## ordered Hf0.5Zr0.5O2 in Pc, V_O–V_Zr, at an O site coordinated by 2 Hf and 2 Zr (mean distance 2.19 Å), magnetic moment 0 μB in charge state +2 and 1 μB in charge state +1, metastable configuration in charge state +1
hybrid DFT (HSE06) results
remark: a lower electronic state was found; one vibration describes it poorly; from an extrapolated curve; such barriers missed their lab check, and real ones can be far lower
E_b,n (classical, CC diagram, q = +2 before capture): 0.01 eV
Marcus barrier height for electron trapping at the defect with charge +2: 0.03 eV

## β-gallium oxide in C2/m, point defect Mo_Ga, at the Ga site with 6 O neighbors (average distance 2.00 Å), spin moment 0 μB in the +3 charge state and 1 μB in the +2 charge state, with the +3 charge state in a metastable structure
HISS results
remark: the host also self-traps holes; such barriers missed their lab check, and real ones can be far lower
hole capture barrier E_b (classical, CCD, initial charge state q = +2): 0.01 eV
Marcus barrier for hole capture in charge state +2: 0.01 eV

## 4H-silicon carbide in P63mc, Cl at the C position neighboring vanadium at the Si position, on the quasi-cubic site of C and the quasi-cubic site of Si, net spin 1 μB at charge +3 and 2 μB at charge +2
DD-r²SCAN results
remark: such barriers missed their lab check, and real ones can be far lower
hole capture barrier E_b (classical, CCD, initial charge state q = +2): 0.03 eV
Marcus barrier for hole capture in charge state +2: 0.02 eV

## alpha-quartz SiO2 in P3221, B on Si's site next to P on Si's site, net spin 1 μB at charge -1 and 0 μB at charge -2, in a metastable form at charge -1
hybrid DFT (HSE06) results
remark: one charge is never the lowest (negative U); the pair isn't bound at some charges; one vibration describes it poorly; such barriers missed their lab check, and real ones can be far lower
E_b,n (classical, CC diagram, q = -1 before capture): 0.17 eV
Marcus barrier height for electron trapping at the defect with charge -1: 0.07 eV
Marcus barrier for hole capture in charge state -2: 0.76 eV